Computed values

According to DFT-PBEsol, Au3PS4 (Pmn2_1) (cell parameters taken from Ag3PS4) has an electron band mass of 0.45 m0. At the DFT-PBEsol level, ZnCdGaAl3O8 (R3m) ((0001) in-plane biaxial strain of -0.75%) shows an electron band mass of 0.30 m0. At the optB88-vdW level, ordered Ga0.5In1.5O3 (Pm) (+2% uniaxial deformation along [100]) shows an electron band mass of 0.15 m0. According to GFN1-xTB (tight binding), WMo3S5Se3 (Cm) ((100) in-plane biaxial strain of +2.4%) has an electron band mass of 0.81 m0. According to PBE+D3(BJ), ordered MoS1.5Te0.5 (P3m1) has an electron band mass of 0.62 m0. At the DFT-PBEsol level, Cs2Tl2I3Cl3 (R3m) shows an electron band mass of 0.24 m0. According to PBE+D4, Na2CaH2Cl2 (P4/mmm) has an electron band mass of 0.61 m0. According to DFT (LDA), ordered WS0.25Se1.75 (P3m1) (-3% uniaxial deformation along [11-20]) (remark: doubtful) has an electron band mass of 0.45 m0. At the DFT-PBEsol level, ordered Mg0.75Zn0.25S (C2/m) (+2.4% biaxial strain parallel to (010), zero out-of-plane strain) shows an electron band mass of 0.33 m0. At the DFT-PBEsol level, MgZn2Se3 (P3m1) (cell parameters taken from MgZn2S3) shows an electron band mass of 0.14 m0. According to DFT-PBEsol, GeZrO4 (P-4m2) has an electron band mass of 0.26 m0. At the DFT-r2SCAN level, In6AlGaSe8 (Amm2) shows an electron band mass of 0.44 m0.